Computed values

* Ni diffusion along the Σ7 (321)[-111] symmetric tilt grain boundary in bcc W: RPBE (remark: the same calculation in r2SCAN missed its lab check) Q along [-111] (formation + migration) 0.77 eV, Q along [1-45] (formation + migration) 4.04 eV, activation energy in the easiest direction minus the bulk value -3.76 eV, Q_gb,min − Q_bulk + E_seg -4.99 eV